Relaxed structures from a DFT study of the aqueous cleavage of the Si-N bond of Si(NH2)2(OH)-NHSiH3 (a cluster model of silicon nitride) by water (helped by HF); 3 further explicit waters

They can include metastable forms and fragments. Learned potentials proposed many of the starting structures.

An intermediate (1 F, 18 H, 3 N, 5 O and 2 Si atoms, singlet), relaxed in B3LYP-D4 in a continuum of water:
29
pbc="F F F"
N 1.342 -0.898 1.453
Si -0.104 -0.204 0.312
N -1.642 0.407 -0.777
O 0.66 1.353 0.197
N 0.712 -0.859 -1.193
Si 0.397 -2.431 -1.836
O -0.809 3.674 0.04
F -0.902 -1.735 0.51
O -2.465 2.565 2.039
O -0.937 0.369 1.753
O 3.509 -0.736 -0.743
H 1.206 -1.886 1.687
H 1.382 -0.387 2.338
H -2.252 -0.374 -1.033
H -1.346 0.849 -1.651
H 1.394 1.391 -0.431
H -1.457 -0.336 2.163
H -1.024 -2.716 -2.184
H 1.175 -2.575 -3.1
H 0.856 -3.492 -0.905
H -0.237 2.869 0.045
H -1.49 3.447 0.708
H 2.546 -0.833 -0.975
H -1.912 1.741 1.942
H -3.351 2.306 1.747
H -2.224 1.089 -0.284
H 0.813 -0.161 -1.934
H 2.265 -0.822 1.01
H 3.891 -1.613 -0.899

An intermediate (1 F, 18 H, 3 N, 5 O and 2 Si atoms, singlet), relaxed in B3LYP-D4 in a continuum of water:
29
pbc="F F F"
N 0.65 2.063 0.849
Si 0.634 0.783 -0.342
N -1.305 0.615 -0.122
O 0.33 1.158 -1.968
N 0.839 -0.877 0.116
Si 2.336 -1.713 0.297
O -0.643 -0.839 -3.589
F 2.342 0.941 -0.572
O -2.332 -1.757 -1.632
O 0.73 0.805 3.342
O -1.749 -0.22 2.702
H 1.458 2.683 0.829
H -0.192 2.618 0.992
H -1.706 -0.157 -0.682
H -1.56 0.417 0.861
H 1.132 1.42 -2.445
H 1.41 0.114 3.314
H 3.238 -1.103 1.309
H 2.011 -3.09 0.76
H 3.109 -1.838 -0.967
H -1.083 -0.427 -4.347
H -0.304 -0.085 -3.047
H -2.411 0.238 3.242
H -1.796 -1.491 -2.419
H -3.254 -1.667 -1.914
H -1.801 1.466 -0.399
H 0.015 -1.424 0.356
H 0.781 1.253 2.449
H -0.878 0.114 3.028
